Simulation summary

crystal & symmetry & system & method & enthalpy of solution of Ga [eV] & solution energy of Ga referenced to its chemical potential at saturation [eV] & Ga-induced volume change per dopant atom [Å^3] \\
\hline
FeB-type HfSi & #62 & isolated Ga impurity & r²SCAN & -0.59 & -0.06 & 2.9 \\
Mo2C & #162 & isolated Ga impurity & r²SCAN & 1.47 & 2.15 & -0.1 \\
Co2Ir & #8 & isolated Ga impurity & r²SCAN & -0.48 & 0.38 & 2.5 \\
D03-ordered Fe3Co & - & isolated Ga impurity & r²SCAN & -0.37 & 0.07 & 2.3 \\